compound  space group  system  method  remark  result
H/Si(111) (1 ML, on-top sites)  -  ordered monolayer of the alkene C9H10 (Si-H* + R-CH=CH2 → Si-CH2CH2R*, R = benzyl), Γ = 3.13 molecules nm⁻², 2/cell  BEEF-vdW on rev-vdW-DF2 geometries  not checked against measurements  energy of reaction per attached molecule starting from the unfunctionalised substrate and the gas (negative if downhill) -1.53 eV
nitrogen diffusion along the (001) Σ5 twist boundary in fcc Rh  -  -  PBEsol  the same calculation in r2SCAN missed its lab check  E_m(N_i) along [310] 1.21 eV; E_m(N_i) along [-130] 1.09 eV
o-HfO₂  Pca2₁  La_Hf defect, charge +2, spin 3/2, about C1 symmetry, nucleus: La with 8 O at 2.28 to 2.95 Å, part of the defect, 4.67 Å from the atom with the most spin  HSE06  a lower, rearranged state exists; the ground state is unsure; the defect's images may have set the spin's place; the electron may be partly the host's own; the isotropic part lacks core polarization  A_iso(¹³⁹La) 46.4 MHz; ¹³⁹La dipolar hyperfine term A_dip (A∥ = A_iso + 2A_dip) 13.8 MHz
the aqueous reaction S(O)2(OH)(OOH) + GeH(GeH3)3 → H2SO4 + GeH(GeH3)2(OGeH3)  -  undissociated molecules at 1 mol/L in pure water, no explicit solvent  r2SCAN-D4/SMD//B3LYP-D4  checked against only a few measurements  free-energy change ΔG from reactants to products at 25 °C -343.5 kJ mol⁻¹
amorphous Ga-Zn mixed oxide with a molar Ga-to-Zn ratio of 1:1  -  O atom (of a hydroxyl; neighbours Zn at 2.05 Å (which has 4 O), Zn at 2.05 Å (4 O), Ga at 2.19 Å (5 O); H at 0.977 Å; 0.98 Å from the defect) at interstitial H (charge +1; as a hydroxyl; nearest metals Zn at 2.4 Å, Zn at 2.4 Å, Zn at 2.5 Å, Ga at 2.6 Å and Ga at 2.7 Å), broadened by 1 eV, energy scale aligned to the experimental peak of ZnO  LAK with a full core hole on r2SCAN geometries  not checked against measurements; a learned potential made the glass; includes a lasting rearrangement of the glass  O K-edge peak absorption cross section (single peak) 1.33 Mb
diamond (C)  -  Bi_C defect, charge 0, 1 unpaired e⁻, defect conc. 1E20/cm³  PBEsol (partly with r2SCAN force constants) + T-matrix and Boltzmann transport  the same calculation in r2SCAN missed its lab check; leaves out scattering by the defect's spin or reorientation; from a small supercell, whose images affect the defect strongly  mean phonon relaxation rate due to defect scattering at 4 THz 1900 ns⁻¹; mean phonon relaxation rate due to defect scattering at 6 THz 54 ns⁻¹; mean phonon relaxation rate due to defect scattering at 8 THz 46 ns⁻¹; mean phonon relaxation rate due to defect scattering at 12 THz 78 ns⁻¹; mean phonon relaxation rate due to defect scattering at 16 THz 130 ns⁻¹; mean phonon relaxation rate due to defect scattering at 24 THz 130 ns⁻¹
the reaction CH3NCH2* → CH2NCH2* + H* on Al-terminated Ni2Al3(10-11)  -  -  rev-vdW-DF2  -  C-H separation at the saddle point for the dissociating bond 1.70 Å; ν‡ (magnitude of the imaginary frequency, fixed slab) 447 1/cm; net adsorbate charge at the transition state from Bader analysis -1.57 e; ΔZPE‡ (forward) -0.14 eV
the reaction CH3CH(CH3)NCCH3* → CH3C(CH3)NCCH3* + H* on Al/Cu-terminated θ-CuAl2(101)  -  -  rev-vdW-DF2  not checked against measurements  reaction energy E_rxn, non-interacting separate adsorbates 0.77 eV
bare β-Ga₂O₃(010)  -  ordered monolayer of the sulfonic acid C6H6O3S (R-SO3H → RSO3* + H*, R = phenyl, H* on a surface anion), Γ = 2.91 molecules nm⁻², 2/cell  rev-vdW-DF2  not checked against measurements; the uncoated surface has a lower, rebuilt form  energy of reaction per attached molecule starting from the unfunctionalised substrate and the gas (negative if downhill) -3.08 eV; area-normalized reaction energy with respect to the uncoated substrate and the vapor (negative values favorable) -9.0 eV/nm²
cubic Y₂O₃  Ia-3  Ge_Y defect, at the Y site with 6 O neighbors (average distance 2.28 Å), spin moment 0 μB in the +1 charge state and 1 μB in the 0 charge state  HISS  one charge is never the lowest (negative U); other motions may carry the capture; the carrier changes its orbital on the way; one vibration describes it poorly; the host also self-traps holes; from an extrapolated curve; such barriers missed their lab check, and real ones can be far lower  ΔE_b for h⁺ capture (Marcus), initial charge state 0 0.69 eV
CHOH on Cp-precovered Mo(321) (2.4 Cp/nm²)  -  in-plane cell area 1.67 nm²  RPBE//rev-vdW-DF2  the same calculation in rev-vdW-DF2 missed its lab check on clean surfaces; the layer has a lower arrangement that the search missed  formation energy w.r.t. CH₄(g) + H₂O(g) + H₂(g) 1.84 eV
reaction CoCp(CO)2* → CoCp(CO)* + CO* on Co/Si-terminated CoSi(100) precovered with 6.4 Cl per nm²  -  in-plane cell area 1.56 nm²  optB88-vdW//rev-vdW-DF2  the same calculation in rev-vdW-DF2 missed its lab check on clean surfaces' barriers; the barrier may be too high, as the path starts above the reactants' lowest state  ΔΔE_TS (covered − clean, each vs. gas phase) 1.53 eV
reaction chd* → cyclo[CH2CHCHCHCHCH]* + H* on Ir(111) precovered with 2.5 Me-amd per nm²  -  1.61 nm² cell, Me-amd: N,N'-dimethylacetamidinate, chd: 1,3-cyclohexadiene  harmonic transition-state theory on RPBE//rev-vdW-DF2  may be too fast, as any rise to the separated fragments isn't counted; the reactant is unbound in this method, so this means little  log10 of the forward rate coefficient in s⁻¹ at 200 °C 4.2; log10 of the forward rate coefficient in s⁻¹ at 300 °C 5.7; log10 of the forward rate coefficient in s⁻¹ at 400 °C 6.8
c-BN  -  (S_N + V_N) complex, charge +1, spin 1/2, about Cs symmetry, nucleus: B with 2 N at 1.55 Å, 1 S at 1.87 Å and 1 B at 2.00 Å, 2.66 Å from the atom with the most spin  DD-PBE0 on HSE06 geometries  a lower, rearranged state exists  isotropic ¹¹B hyperfine coupling constant 128 MHz; axial part b of the boron-11 hyperfine tensor (where A∥ = a + 2b) 10.9 MHz; boron-11 quadrupole coupling constant (QCC) 1.53 MHz; local spin population from Voronoi analysis 0.125 electrons
beta-Si3N4  P63/m  Ta on Si's site, in the growth that favours it most, with chemical potentials relative to the elements of -1.67 eV for Ta and -1.6 eV for Si  r2SCAN with HSE06 band edges  the defect may not keep this charge in a larger cell; an unsure finite-size correction; not checked against measurements  E_form at the VBM (q = -5) 28.97 eV
(0001)-oriented hexagonal La₂O₃ with a hydroxylated surface carrying 10.0 OH sites per nm²  -  C atom (in CH3AlCl; bonded to 3 H and Al) of the adsorbed product of the step O-H* + AlMe2Cl → O-AlMeCl* + CH4, θ = 0.83 nm⁻²  r2SCAN ΔSCF on r2SCAN+rVV10 geometries  not checked against measurements; one of several forms of this termination; the surface is metastable, as it has a lower form; the product may have lower forms; a little less sure, as it converged slowly  ΔBE(C 1s) vs. C bonded to 3 H and Al in AlMe2Cl(g) -2.36 eV; final-state relaxation contribution to the C 1s BE shift with respect to the C atom bonded to 3 H and Al in the gas-phase dimethylaluminum chloride molecule -1.00 eV
zincblende GaAs  F-43m  Ir_Ga defect, total magnetic moment 2 μB for q = 0 and 3 μB for q = -1  HISS  the spin is unsure; such values missed their lab check  full width at half maximum of the emission band at 0 K for electron capture at charge 0 0.12 eV; photoluminescence linewidth at 0 K for recombination of a valence-band hole with the defect in charge state -1 0.12 eV
bond-breaking step that turns adsorbed CH₂C(CH₂)NH into adsorbed CH₂C(CH₂)N plus hydrogen adatom on Hf/N-terminated HfN(100)  -  -  RPBE//rev-vdW-DF2  not checked against measurements  reaction energy E_rxn, non-interacting separate adsorbates 0.17 eV
clean (111) surface of aluminum  -  surface Al atom (bonded to 6 Al, and to Cl and Ta of the adsorbate; 0.4 Å above the adsorbate-free surface's top heavy atom) beside intact adsorbed TaCl5, θ = 0.91 nm⁻²  PBEsol ΔSCF on r2SCAN+rVV10 geometries  its lab check passed, but had no case like this  Al 2p3/2 core-level binding energy relative to E_F (calibrated against one experimental peak) 73.16 eV; Al 2p3/2 CLS relative to the substrate component 0.52 eV
product-side complex on the gas-phase silylation pathway from SnCl₂ + Si₂Cl₆ to Sn(SiCl₃)Cl + SiCl₄  -  spin-zero state  ωB97X-D3(BJ)  -  Sn–Cl separation for the bond that undergoes scission in the reaction 3.66 Å; MBO(Sn–Cl) for the bond broken during the reaction 0.04; internuclear distance R(Si-Si) of the bond that undergoes scission 4.35 Å; Mayer BO for the Si-Si bond that undergoes cleavage 0.00; r_Sn–Si (bond formed during the reaction) 2.63 Å; bond order (Mayer) of the Sn–Si bond formed on going from reactants to products 0.88
amorphous In-Zn mixed oxide with a molar In-to-Zn ratio of 1:2  -  O atom (bonded to 2 In and 2 Zn at 2.00 to 2.18 Å), undefected host, quenched structure no. 6  HSE06 on r2SCAN geometries  such values missed their lab check; a learned potential made the glass  ¹⁷O NMR quadrupolar coupling parameter C_Q -3.49 MHz
ferroelectric orthorhombic ZrO₂  -  Nb_Zr defect  r²SCAN  the spin is unsure  unpaired electron number in the q = -4 state 1; unpaired electron number in the q = -5 state 0.0
amorphous In-Zn oxide (In:Zn = 5:1)  -  O atom (bonded to 4 In at 2.12 to 2.38 Å), defect-free, quenched sample 6  HSE06 on r2SCAN geometries  such values missed their lab check; a learned potential made the glass  ¹⁷O NMR quadrupolar coupling parameter C_Q -2.21 MHz
dissociation of adsorbed SiF₂I₂ into SiF₂I* and I* on Si-terminated Mo₅Si₃(110)  -  -  rev-vdW-DF2  not checked against measurements  reaction energy E_rxn, non-interacting separate adsorbates -1.90 eV
gas-phase ion-pair formation e⁻ + Hf(iPr)(NMe2)3 → Hf(NMe2)3⁺ + iPr⁻ + e⁻  -  -  ωB97M-V//ωB97X-D3(BJ)  not checked against measurements  minimum energy thermochemically required for the reaction at 0 K 8.64 eV
Si₀.₅Ge₀.₅(100) with OH bonded to each dimer's Si and H bonded to its Ge, alternating from side to side along the dimer row  -  band of the bend of GeH bonded to Ge and two Si (4 modes per cell), in-plane cell area of 1.2 nm²  r2SCAN+rVV10  not checked against measurements; one random arrangement of the alloy  out-of-plane IR intensity per cell 2.5 km/mol
the third transition state in the aqueous cleavage of the Hf-O bond of Hf(OH)3-OTi(OH)3 (a cluster model of doped or mixed HfO2) by H3PO4  -  3 further explicit waters, etchant at 1 mol/L, a path on which the metal first binds the new group; at this point: Hf-O breaks  B3LYP-D4/C-PCM  -  absolute value of the imaginary frequency 109 1/cm
InGaZnO₄ in the amorphous state  -  O atom (neighbours Ga at 1.83 Å (which has 4 O), Zn at 1.93 Å (4 O), Zn at 1.98 Å (5 O); 3.64 Å from the defect) at an O vacancy with one H 4.0 Å away (charge -1; as H on metal; the missing O was bonded to 1 In, 1 Ga and 1 Zn; the metals nearest to the vacant site are Ga at 1.4 Å, In at 1.7 Å, Zn at 2.2 Å, Zn at 3.3 Å and In at 3.5 Å)  HSE06 on r2SCAN geometries  such values missed their lab check; a learned potential made the glass; metals trap two of the electrons, and in HSE06 such forms are almost never as stable as charge +1  ¹⁷O NMR quadrupolar coupling parameter C_Q 4.58 MHz; asymmetry parameter of the nuclear quadrupole interaction 0.39
TiN  Fm-3m  brittle cleavage on a (100) plane containing an interstitial boron layer, B at 2.79 atoms per nm² = 1 per 4 primitive cells of the plane, no net charge, fracture between atomic planes spaced 2.12 Å, Ti+N-terminated on both sides  PBEsol on rescaled r2SCAN geometries  not checked against measurements; may be of another magnetic state  change in the work of rigid separation from the pure host value, per boron atom -1.44 eV; σ_max of the rigid traction–separation curve (estimated at the r²SCAN peak position) 30.4 GPa; relative change in cohesive strength vs. the pure crystal (estimated at the r2SCAN peak-stress separation) -9.5 %
antipolar orthorhombic (Pbca) Hf0.5Zr0.5O2 with Sr on 6.25% of the cation sites and Nb on 12.5% of the cation sites  -  stress-free, one quasi-random Hf13Zr13Nb4Sr2O64 cell  r²SCAN  not checked against measurements  relative energy (polar Pca2_1 phase = 0) -10.5 meV per formula unit
SnSSe/SnS₂ van der Waals bilayer in AbC BcA stacking, upper SnSSe layer with S facing SnS₂, Se facing vacuum and Sn in between  -  site order bottom to top, uppercase = anion, coherently strained layers  LDA  not checked against measurements  E − E(AbC AbC) 28.69 meV per unit cell; van der Waals gap (distance between facing atomic planes) 2.886 Å; electrostatic potential of the top vacuum region relative to the bottom one 294.1 mV; interlayer shear mode frequency in the rigid-layer approximation 16.6 1/cm; interlayer breathing mode of rigid layers 31.1 1/cm
a-In–Ga–Zn–O with cation ratio In:Ga:Zn = 2:3:1  -  mean spectrum of 8 random O atoms, quenched, defect-free, sample ID 6, 1 eV broadening applied, energy calibrant: measured ZnO peak  r2SCAN with a full core hole  not checked against measurements; a learned potential made the glass  O K-edge peak absorption cross section (single peak) 1.06 Mb